BaRhPtIn₂ (space group No. 129) by r²SCAN => free-carrier plasma frequency 3.75 eV, root-mean-square Fermi velocity 5.34 ×10⁵ m/s, λ × ρ0 19.6 ×10⁻¹⁶ Ω m², lowest free-carrier plasma energy 2.78 eV, highest plasma frequency ωp in any direction 4.15 eV, figure of merit ρλ along the optimal transport axis 15.9 ×10⁻¹⁶ Ω m²